crystal & functional & closest Cl(ads)–Co(surf) contact [Å] \\
\hline
atomic Cl adsorbed on Co(0001) & rev-vdW-DF2 & 2.33 \\